Calculated properties

Q: What does HSE06 on r2SCAN geometries give for an O atom (bonded to 2 Ga and 1 Zn; 2.92 Å from the defect) at an O vacancy holding one H (charge +1; as H on metal; the missing O was bonded to 2 In and 1 Ga; nearest metals Ga at 1.8 Å, In at 2.3 Å, In at 2.4 Å, Ga at 3.3 Å and Zn at 3.4 Å) in amorphous InGaZnO4 of low density (4.75 g/cm³) (remark: such values missed their lab check; a learned potential made the glass)?
A: The C_Q(¹⁷O) is 5.86 MHz.

Q: What does ωB97M-V/SMD//B3LYP-D4 give for HF2⁻-induced splitting of Ti(OH)2F-OTi(OH)3 (TiO2 model cluster) at its Ti–O bond under aqueous conditions (pathway with the entering group first bound to the metal, at 1 M etchant with 3 more explicit waters) (remark: this method missed its lab check; the metal has fewer neighbors than in many solids, so may react far more easily than its film; the metal may hold too few waters; ωB97M-V's barriers on metals are below measured ones; forms with a further bridge, which can be much lower, were left out)?
A: The ΔG‡ component at 25 °C from the electronic energy in vacuum is 39.3 kJ mol⁻¹, the implicit solvation contribution to the free energy barrier at 25 °C is 25.4 kJ mol⁻¹, the zero-point correction to the Gibbs free energy barrier at 25 °C is -3.4 kJ mol⁻¹, the thermal enthalpy component of the free energy barrier at 25 °C is -2.1 kJ mol⁻¹ and the entropy correction (-TΔS) to the Gibbs activation energy at 25 °C is 3.0 kJ mol⁻¹.

Task: estimate the r2SCAN on r2SCAN+rVV10 geometries result for a C atom (in C9H24HfN3; bonded to 3 H and C; one of 3 alike) of the adsorbed product of the step O-H* + Hf(NEtMe)4 → O-Hf(NEtMe)3* + HNEtMe on surface-hydroxylated bixbyite-structured In2O3(111) bearing 3.4 bridge-bonded OH per nm² (at a coverage of 0.56/nm²) (remark: the product may have lower forms).
Answer: net Bader charge of the carbon atom in the ground state 0.02 e, net Bader charge of the core-ionized carbon atom, core-hole charge included -1.11 e, adsorbate Bader electron gain in the core-hole state (overstates charge transfer) 0.12 and spread of initial-state C 1s binding-energy shifts over like sites (maximum minus minimum) 0.50 eV

Q: What does optB88-vdW//rev-vdW-DF2 give for loss of one Cl atom from adsorbed SiClN(CH3)2 to the surface, forming SiN(CH3)2* and Cl*, on Si-terminated TiSi2 (C54) (111) (remark: the same calculation in rev-vdW-DF2 missed its lab check)?
A: The ETS − EIS, with the adsorbed reactant as initial state is 0.57 eV.